DFT results

DFT-HSE06 run on rhombohedral As₂Te₂Se [R3̄m, #166] finished: theoretical E_gap = 0.83 eV [experiment: As2Te2Se (amorphous): optical gap = 0.89 eV (optical absorption edge)]
r2SCANh run on Cu2HgGeTeSe3 [Cm] finished: theoretical lowest direct bandgap = 0.41 eV, ρ = 6.51 g/cm3, energy relative to competing phases = 17 meV per atom
r2SCAN+rVV10 run on In2C4As2N2H16Se7 [C2/c] finished: net spin moment = 0.00 μ_B/atom
DFT-HSE06 run on rhombohedral Nd₂Ga₂Se [R3̄m, #166] (remark: 4f moments left out) finished: net spin moment = 0.00 μ_B/atom
DFT-PBEsol run on Zr4Co4Ge7 [I4/mmm] finished: net spin moment = 0.00 μ_B/atom
Boltzmann equation in r2SCAN run on NiInCr4Se8 [F-43m] finished: coherence fraction κC/(κP + κC) at 300 K from r2SCAN BTE calculations = 2.24 %, mean relative spectral width of the phonon modes at 300 K from Boltzmann transport theory at the r²SCAN level = 0.64 %
strained cells' levels (r2SCAN, without spin-orbit coupling) run on monoclinic AgZnInTe₃ [Cm, #8] finished: CBM deformation potential E_def = 5.5 eV
r2SCAN+rVV10 run on orthorhombic Sr₄Pt [Cmce, #64] finished: E_form = -0.44 eV atom⁻¹
DFT-r2SCAN run on orthorhombic TiW₃ [Immm, #71] finished: bulk modulus K = 256 GPa
DFT-PBEsol run on La4Bi2Te [I4/mmm] finished: G = 28 GPa, modulus of elasticity in tension = 73 GPa
DFT-r2SCAN run on Nb4Co2N [Fd-3m] finished: bulk modulus K = 231 GPa
DFT-HSE06 run on monoclinic CdZn₂S₃ [Cc, #9], temperature: 300 finished: lattice thermal conductivity along the most conductive direction at 300 K from the Boltzmann transport equation with HSE06 = 12.91 W/m·K, orientation-averaged phonon thermal conductivity at 300 K excluding phonon-isotope scattering (BTE with the HSE06 hybrid functional) = 12.50 W/m·K, 4ph share of the total scattering rate of heat-carrying phonons at 300 K (HSE06 phonon BTE) = 15.9 %, phonon mean free path at 50% cumulative lattice thermal conductivity at 300 K (BTE, HSE06) = 253.1 nm, κL along a at 300 K (HSE06, BTE) = 12.80 W/m·K, lattice thermal conductivity κb at 300 K from HSE06 BTE calculations = 11.29 W/m·K
DFT-r2SCAN run on monoclinic TlNi₃O₆ [C2/m, #12] finished: largest atomic magnetic moment = 0.82 μ_B, net magnetization = 0.00 T, E(lowest non-FM order) − E(FM) = -11 meV per magnetic atom
AMSET without the carriers' screening of phonons (r2SCAN's bands fitted to HSE06's, with spin-orbit coupling) run on Ag2BeGeO4 [I-4] finished: ratio of POP to total scattering rate for electrons in the pristine crystal at T = 600 K = 98 %, thermoelectric power factor (PF) anisotropy ratio, best/worst axis, with electron doping optimised for the best axis (AMSET, T = 600 K) = 1.1, peak n-type thermoelectric power factor S²σ at 600 K along the most favorable axis, from AMSET = 2.4 μW/(cm K²), electrical conductivity σ calculated with AMSET for 10¹⁹ cm⁻³ electron doping at 600 K = 28 S/cm, electron mobility at n = 10¹⁹ cm⁻³ and 600 K (AMSET) = 17 cm²/(V s)
r2SCAN+rVV10 run on kesterite Cu₂ZnSiTe₄ finished: ρ = 5.80 g/cm3, energy relative to competing phases = 8 meV per atom, E_coh per atom = 3.31 eV atom⁻¹ [experiment: Cu2ZnSiTe4 (tetragonal): density = 5.795 g/cm³ (from X-ray cell)]
DFT-r2SCAN run on trigonal Pr₂SeS₂ [P3̄m1, #164], (011̄1) slab finished: surface formation energy = 0.50 J/m^2
the Bethe-Salpeter equation for an X-ray absorption spectrum (on r2SCAN's bands) run on Cd3(AsO4)2 [P21/c] (remark: at one of O's 8 sites) finished: σ_abs at the first O K-edge XAS peak (BSE) = 1.53 Mb
DFT-HSE06 run on cubic ordered InAs₀.₇₅P₀.₂₅ [P4̄3m, #215] finished: theoretical E_gap = 0.65 eV
DFT (r2SCAN+U) run on orthorhombic Ti₂VO₄ [Fdd2, #43], start: r²SCAN+U finished: Hubbard-corrected r2SCAN band gap underlying one-shot GW = 0.45 eV
DFT-r2SCAN run on cubic ScAg₂In [Fm3̄m, #225] finished: net spin moment = 0.00 μ_B/atom
r2SCAN with independent particles and HSE06's gap, where absorption reaches 1 per μm run on orthorhombic NaErTi₂O₆ [Pmn2₁, #31], gap: HSE06, wavelength: 589, thickness: 500 (remark: by direct transitions alone, 0.09 eV above the indirect gap) finished: photon energy at which the absorption coefficient reaches 1 μm⁻¹ = 4.20 eV
r2SCAN, with independent particles run on hexagonal TiW₃P₄ [P6̄m2, #187] finished: extinction coefficient κ of the film at a wavelength of 193 nm = 2.74, real part of the film's complex refractive index at 193 nm = 2.52, thickness giving an optical density (OD) of 3 at a wavelength of 193 nm = 37 nm
DFT-r2SCAN run on BeAl2S4 [I-4], temperature: 300 finished: lattice thermal conductivity along the most conductive direction at 300 K (BTE, r2SCAN) = 27.27 W/m·K, κL (avg., isotopically pure, 300 K, r2SCAN-BTE) = 24.54 W/m·K, fractional four-phonon contribution to the inverse lifetime of heat-carrying phonons at 300 K from Boltzmann transport theory at the r2SCAN level = 4.4 %, cutoff MFP giving half of the total lattice thermal conductivity at 300 K by the BTE with the r2SCAN meta-GGA = 109.2 nm, phononic thermal conductivity κph parallel to the crystallographic a axis at 300 K from the BTE at the r2SCAN level = 22.63 W/m·K, κ_lat,b (300 K, BTE, r2SCAN) = 22.63 W/m·K
DFT-r2SCAN run on monoclinic CaY₂Te₄ [C2/m, #12], (001) slab finished: surface formation energy = 0.37 J/m^2